K5PS4Cl2 [Amm2] was studied in TPSS, where its average electron effective mass equals 1.40 m₀.
Within rev-vdW-DF2, Bi2OSBr2 [P-4m2] is found to have an average electron effective mass of 0.23 m₀.
Within DFT-r2SCAN, YIn4N5 [I4/m] ((001) plane strained biaxially by -1.5%) is found to have an average electron effective mass of 0.14 m₀.
GePS3 [Pc] was studied in vdW-DF2, where its average electron effective mass equals 0.73 m₀.
Within DFT-PBE, HfTi2Ni3Sn3 [Imm2] (uniaxial strain ∥ [001]: -0.8%) (remark: doubtful) is found to have an average electron effective mass of 0.69 m₀.
BaSc2HfO6 [R32] was studied in DFT-PBE, where its average electron effective mass equals 0.50 m₀.
InGaS2 [P-6m2] was studied in vdW-DF-cx, where its average electron effective mass equals 0.15 m₀.
Within DFT-PBEsol, Pb2SbCl [P3m1] is found to have an average electron effective mass of 0.32 m₀.